1. amorphous InGaZnO4 generated with a cooling rate of 270 K/ps, O atom (neighbours Ga at 1.82 Å (which has 3 O), Ga at 1.82 Å (5 O), In at 2.54 Å (6 O); 2.67 Å from the defect) at an O vacancy holding one H (charge -1; as H on metal; the missing O was bonded to 1 In and 2 Ga; nearest metals Ga at 1.7 Å, Ga at 1.8 Å, In at 2.5 Å, Ga at 3.4 Å and Zn at 3.4 Å): r²SCAN (remark: not checked against measurements; a learned potential made the glass; metals trap two of the electrons, and in HSE06 such forms are almost never as stable as charge +1; includes a lasting rearrangement of the glass; without the cell's charged background, about 0.2 eV higher per unit of positive charge; with the core hole its sign may differ) initial-state O 1s binding-energy shift (relative to its element's mean in the defect-free film) -0.32 eV, initial-state O 1s binding-energy shift (relative to the same atom without the defect) -0.52 eV
2. amorphous SiO2 surface with an OH density of 4.1 nm⁻², reaction O-[C4H12NSi]* + AlMe3 → O-AlMe2* + [C4H12NSi]Me (AlMe3 = trimethylaluminium) at a full inhibitor layer of bis(dimethylamino)dimethylsilane (bound by SiMe2(NMe2)2 + H* → SiC4H12N* + C2H7N; 2.1 per nm²), 1.45 nm² supercell, gas pressure 10 Pa: transition-state theory on ωB97M-V//r2SCAN+rVV10 (remark: not checked against measurements; one patch of a glass that a learned potential made; other bonds change too; the slab has a lower form; with estimated vibrations) log10 of the net rate per site in s⁻¹, ignoring competing reactions (150 °C) -10.3, log10 of the net rate per site in s⁻¹, ignoring competing reactions (250 °C) -8.0, log10 of the net rate per site in s⁻¹, ignoring competing reactions (350 °C) -6.9